monoclinic CsSnAs in C2/m, monoclinic | r²SCAN+rVV10 | electron effective mass m_e* at 4° from a: 0.023 m₀ | conduction-band effective mass along b: 0.76 m₀ | effective mass of electrons at an angle of 4° to the normal of the ab plane: 1.4 m₀
rhombohedral Li₃Tm₃ZrS₈ in R3̄m, rhombohedral | r2SCAN | ab-plane effective electron mass: 0.60 m₀ | effective mass of electrons along the crystallographic c axis: 1.1 m₀
hexagonal TmYH₂Br₄ in P6̄m2, hexagonal | r²SCAN+rVV10 | ab-plane effective electron mass: 2.1 m₀ | effective mass of electrons along the crystallographic c axis: 1.3 m₀
triclinic Ba₈Fe₈O₂₁ in P1, triclinic | r²SCAN+U | electron effective mass m_e* at 10° from a: 1.6 m₀ | electron effective mass at 13° from the normal to the ac plane: 8.5 m₀
hexagonal Ba₆Y₂Ti₄O₁₇ in P6₃/mmc, hexagonal | r2SCAN | ab-plane effective electron mass: 2.7 m₀
Fe(SO4)2 in P1 | r²SCAN+U | effective mass m_n* for electrons 23° away from [011̄]: 8.9 m₀ | effective mass m_n* for electrons 27° away from [011]: 16 m₀ | electron effective mass m_e* at 26° from a: 22 m₀
monoclinic NaLiPbSe₂ in C2/m, monoclinic | r²SCAN+rVV10 | conduction-band effective mass along b: 0.20 m₀ | effective mass of electrons at an angle of 4° to the normal of the ab plane: 0.23 m₀ | electron effective mass m_e* at 4° from a: 0.59 m₀
hexagonal Sr₂CuAgP₂ in P6̄m2, hexagonal | r2SCAN | ab-plane effective electron mass: 0.55 m₀ | effective mass of electrons along the crystallographic c axis: 3.3 m₀
tetragonal RbSrI₂Cl in P4/mmm, tetragonal | r²SCAN+rVV10 | ab-plane effective electron mass: 0.39 m₀ | effective mass of electrons along the crystallographic c axis: 0.40 m₀
tetragonal PbCo₂V₂O₈ in I4₁cd, tetragonal | r²SCAN+U | ab-plane effective electron mass: 6.5 m₀ | effective mass of electrons along the crystallographic c axis: 9.9 m₀
KMgPO4·6H2O in Pmn21 | r²SCAN+rVV10 | electron m* (∥ a): 0.52 m₀ | effective mass of electrons along the crystallographic c axis: 0.52 m₀ | conduction-band effective mass along b: 0.53 m₀
orthorhombic Cs₃PO₃F₂ in Fmm2, orthorhombic | r2SCAN | conduction-band effective mass along b: 0.43 m₀ | electron m* (∥ a): 0.46 m₀ | effective mass of electrons along the crystallographic c axis: 0.48 m₀
orthorhombic BaH₂Cl₄ in Fddd, orthorhombic | r²SCAN+rVV10 | conduction-band effective mass along b: 0.57 m₀ | electron m* (∥ a): 0.76 m₀ | effective mass of electrons along the crystallographic c axis: 1.8 m₀
rhombohedral SrCdSbBr in R3̄m, rhombohedral | r²SCAN+rVV10 | ab-plane effective electron mass: 0.087 m₀ | effective mass of electrons along the crystallographic c axis: 21 m₀
YAuSnTe3 in Pnma | r²SCAN+rVV10 | conduction-band effective mass along b: 0.56 m₀ | electron m* (∥ a): 0.75 m₀ | effective mass of electrons along the crystallographic c axis: 0.83 m₀
monoclinic Ge(SO₄)₂·2H₂O in P2₁/c, monoclinic | r²SCAN+rVV10 | effective mass of electrons at an angle of 4° to the normal of the ab plane: 0.69 m₀ | electron effective mass m_e* at 4° from a: 0.90 m₀ | conduction-band effective mass along b: 1.1 m₀